Simulation summary

| Compound | Space group | Case | Method | Result |
|---|---|---|---|---|
| ScPb2BiO6 | Amm2 | on the lattice of ScPb2NbO6 | HSE06 | calculated band gap 0.92 eV |
| TiSn3S4Te4 | C2/m | +1.8% shear strain between [100] and [010] | MACE-MPA-0 (machine-learned potential) | energy relative to the unstrained cell 0.383 meV/atom; shear stress 0.238 GPa |
| Al₂O₃ (aluminum oxide) | R3m | -1% biaxial strain in the (0001) plane | PBE | hole mass (harmonic mean over directions) 0.782 m_e; energy relative to the unstrained cell 3.290 meV/atom; mean in-plane stress, positive in tension -5.659 GPa |
| Ta-V compound Ta₃V | Cmmm | on the lattice of Ta3Nb | PBEsol | density of states within about 0.2 eV of the Fermi level 1.558 states/eV per atom; mean Fermi velocity 3.629 10⁵ m/s |
| Li-Ag compound Li₃Ag | Fm3̄m | - | r²SCAN+D3(BJ) | elastic constant C44 21.19 GPa; Poisson's ratio (Hill average) 0.369 |
| kyanite (Al₂SiO₅) | - | +3% uniaxial strain along [001], other dimensions held | rigid-ion Morse (force field) | energy relative to the unstrained cell 8.669 meV/atom; uniaxial stress, positive in tension 9.684 GPa |
| B₂CS | R3m | at 1.5 GPa | PBEsol | lowest optical phonon at the zone centre (negative if imaginary) 278.6 cm⁻¹ |
| MgZn₄O₈ (magnesium zinc oxide) | F4̄3m | - | PBE | energy of formation -0.74 eV/atom |